Calculated properties

formula & symmetry & functional & remark & result & expt. \\
\hline
CaMn4S8 & R-3m & DFT-r2SCAN & - & resistivity times mean free path along worst axis 78.1 ×10⁻¹⁶ Ω m²; spin polarisation of current 36 % & - \\
KOH·H2O & P21/c & DFT-r2SCAN & - & formation energy -1.30 eV per atom & KOH(H2O) (phase not stated): formation enthalpy -179.6 kcal/mol (298 K) \\
Sr2Pt3AgSi4 & P-4m2 & DFT-r2SCAN & metallic, and in good metals electrons carry most of the heat & bulk over shear modulus 2.36; longitudinal sound speed 4.61 km/s; transverse sound speed 2.40 km/s; mean sound speed 2.68 km/s; Debye temperature 301 K; minimum lattice thermal conductivity 0.74 W/(m K) & - \\
MoFeSn & F-43m & DFT-r2SCAN & - & formation energy 0.23 eV per atom & - \\
C14H10N8S2 & P-1 & r2SCAN+rVV10 shifted to the HSE06 gap & - & refractive index at long wavelengths 1.86; electronic permittivity 3.46; refractive index at 589 nm 1.91; birefringence at long wavelengths 0.265; birefringence at 589 nm 0.298; Abbe number 23 & - \\
CaAl2O4-II & - & DFT-r2SCAN & - & distance to the next valence band 0.00 eV & - \\
TlBeMnS3 & Cmcm & DFT-HSE06 & - & calculated least direct gap 1.17 eV; calculated band gap with spin-orbit coupling 0.69 eV & - \\
YZrIr4 & F-43m & DFT-r2SCAN & - & states at the Fermi level per eV per atom of its element (Y 4d) 0.44; states at the Fermi level per eV per atom of its element (Zr 4d) 0.66; states at the Fermi level per eV per atom of its element (Ir 5d) 0.54 & - \\
PtC10N2H8Br2Cl2 & P-1 & r2SCAN+rVV10 & - & formation energy -0.09 eV per atom & - \\
LiV2Br6 & P-31m & r2SCAN+U+rVV10 & - & nearest neighbours (V–Br) 2.59 Å; nearest neighbours (Li–Br) 2.75 Å & - \\
Ba3Zn & Pnma & DFT-r2SCAN & - & mean Bader charge (Ba) 0.63 e; mean Bader charge (Zn) -1.73 e & - \\
Ba2CaPt4Zn3 & P-4m2 & DFT-r2SCAN & metallic, and in good metals electrons carry most of the heat & bulk over shear modulus 4.45; longitudinal sound speed 3.05 km/s; transverse sound speed 1.27 km/s; mean sound speed 1.44 km/s; Debye temperature 152 K; minimum lattice thermal conductivity 0.39 W/(m K) & - \\